crystal	space group	method	average Bader volume per Sr atom [Å3]	average Bader volume per Pt atom [Å3]	average Bader volume per Au atom [Å3]	average Bader volume per Al atom [Å3]
Al2AuPtSr	P4/nmm	r2SCAN	18.1	37.4	29.2	9.0